tetragonal AgIn₄Ni (space group #123) was studied in hybrid DFT (HSE06), where its lowest optical phonon at the zone centre (negative if imaginary) equals 69.51 cm⁻¹.

Within DFT-PBEsol, tetragonal Mg₃Sc₄Ti (space group #123) is found to have a lowest optical phonon at the zone centre (negative if imaginary) of 75.35 cm⁻¹.